First-principles data

At the DFT-PBEsol level, a (010) slab of AlScN<sub>2</sub> in #59 (film thickness 8.7 Å) shows an average nearest-neighbor distance ⟨d<sub>NN</sub>⟩ of 2.079 Å, a film thickness (nucleus to nucleus) of 6.569 Å and a smallest interatomic separation of 2.036 Å. At the DFT-PBE level, a (001) slab of wolframite-type scandium tantalate (film thickness 7.7 Å) shows an average nearest-neighbor distance ⟨d<sub>NN</sub>⟩ of 1.937 Å, a film thickness (nucleus to nucleus) of 6.810 Å and a smallest interatomic separation of 1.855 Å. At the rev-vdW-DF2 level, a sheet of MnTiSe3 in R3m (1 layer) (remark: not the ground state) shows an average nearest-neighbor distance ⟨d<sub>NN</sub>⟩ of 2.535 Å, an out-of-plane distance between the outermost atoms of 6.332 Å and a unit-cell edge length a of 3.586 Å. At the DFT-PBE level, a (10-10) slab of Nb<sub>2</sub>TaC<sub>3</sub> in #164 (film thickness 8.2 Å) shows an average nearest-neighbor distance ⟨d<sub>NN</sub>⟩ of 2.093 Å, a film thickness (nucleus to nucleus) of 7.013 Å and a smallest interatomic separation of 2.019 Å. According to DFT-PBE, a (11-20) slab of GeSnC<sub>2</sub> in #160 (film thickness 3.4 Å) has an average nearest-neighbor distance ⟨d<sub>NN</sub>⟩ of 1.757 Å, a film thickness (nucleus to nucleus) of 2.419 Å and a smallest interatomic separation of 1.316 Å. At the DFT-PBEsol level, a (11-20) slab of VAlC<sub>2</sub> in #160 (film thickness 6.5 Å) shows an average nearest-neighbor distance ⟨d<sub>NN</sub>⟩ of 1.862 Å, a film thickness (nucleus to nucleus) of 5.035 Å and a smallest interatomic separation of 1.776 Å. At the DFT-PBEsol level, a (10-10) slab of tantalum nitride (TaN) in #189 (film thickness 16.5 Å) shows an average nearest-neighbor distance ⟨d<sub>NN</sub>⟩ of 2.077 Å, a film thickness (nucleus to nucleus) of 14.61 Å and a smallest interatomic separation of 2.037 Å. At the DFT-PBEsol level, a slab cut parallel to the (001) plane of vanadium carbide (VC) (~8 Å thick, outermost V replaced by Ti) shows an average nearest-neighbor distance ⟨d<sub>NN</sub>⟩ of 2.044 Å, an out-of-plane distance between the outermost atoms of 6.380 Å and a separation between a replacement atom and the closest atom in the rest of the thin film of 2.049 Å. At the DFT-PBE level, a sheet of MnPtSe4 shows an average nearest-neighbor distance ⟨d<sub>NN</sub>⟩ of 2.497 Å, an out-of-plane distance between the outermost atoms of 2.747 Å, a unit-cell edge length a of 3.653 Å, a cell length b of 6.295 Å and an average distance from Se to its 3 nearest neighbors of 2.511 Å. According to DFT-PBEsol, the (10-10) surface of Re2N in P63/mmc (4.9 Å film) has an average nearest-neighbor distance ⟨d<sub>NN</sub>⟩ of 2.082 Å, a film thickness (nucleus to nucleus) of 4.348 Å and a smallest interatomic separation of 2.079 Å. According to DFT-PBEsol, a (11-20) slab of Ni<sub>3</sub>Cr in #187 (film thickness 4.9 Å) (remark: doubtful) has an average nearest-neighbor distance ⟨d<sub>NN</sub>⟩ of 2.378 Å, a film thickness (nucleus to nucleus) of 3.658 Å and a smallest interatomic separation of 2.364 Å. At the DFT-PBE level, a (010) slab of AlGa<sub>5</sub>As<sub>6</sub> in #8 (film thickness 6.1 Å) shows an average nearest-neighbor distance ⟨d<sub>NN</sub>⟩ of 2.484 Å, a film thickness (nucleus to nucleus) of 4.553 Å and a smallest interatomic separation of 2.470 Å.